With ωB97X-D3(BJ), we obtain for the gas-phase ligand exchange HfH2(CH3O)2 + SiH4 → HfH3(CH3O) + SiH3OCH3 a ΔS_rxn at 298 K and 1 bar of 4.4 J/(mol K) and a reaction zero-point energy change ΔE_ZPE of 0.3 kJ mol⁻¹.
Calculations on TaF5 on Al-terminated Al3Ta(110) with 17.9 Ta atoms per nm² preadsorbed (1.4 nm² surface supercell) with RPBE//rev-vdW-DF2 (remark: the same calculation in rev-vdW-DF2 missed its lab check on clean surfaces; an adsorbed state may be short-lived; it may split as it lands) yield an energy of adsorption (negative = exothermic) of -2.93 eV and a ΔΔE_ads vs. clean surface (positive = weaker binding) of -2.05 eV.
With HSE06 on r2SCAN geometries, we obtain for Be-doped Ge (Fd-3m, 6.8×10²⁰ cm⁻³, 1.56 at.% substitutional Be) (periodically repeated neutral dopants, lattice constants fixed at the undoped r2SCAN values, no SOC, L-point conduction band edge) (remark: this method missed its lab check; the band edge that is followed isn't the host's outermost in this method) a computed doping-induced band gap change between the host-like band edges of -0.090 eV.
Calculations on a shorted metal-ferroelectric-metal structure of Pca2_1 Hf0.5Zr0.5O2(001) with Ta-terminated TaN(111) as top and bottom electrodes (8 cation planes thick, ordered alloy, rock-salt TaN strained to fit the film, abrupt single-domain model, polarization counted from cubic fluorite, with 1/2 O added for each outermost cation at its top interface) with PBEsol with a finer k-mesh on r2SCAN+rVV10 geometries (remark: not checked against measurements; an electrode reconstructed) yield an energy per unit area for upward polarization relative to downward of 0.37 J/m².